Computed values

Compound	System	Method	Remark	Harmonic wavenumber [cm-1]
α-quartz SiO2(10-10) with 7.6 vicinal silanols per nm²	band of the O-H stretch of hydrogen-bonded OH bonded to Hf and Si (the lower in wavenumber of 2 such; one mode per cell) at the reacting site after the step O-H* + HfCl4 → O-HfCl3* + HCl, 1.3 nm² cell	rev-vdW-DF2	such values missed their lab check in r2SCAN+rVV10; the product may have lower forms	3193